Computed values

crystal, symmetry, functional, ρλ product along the least favorable axis [×10⁻¹⁶ Ω m²]
Ti₃Fe intermetallic, No. 63, r²SCAN, 31.0
PrRh3B2, P6/mmm, r²SCAN, 22.4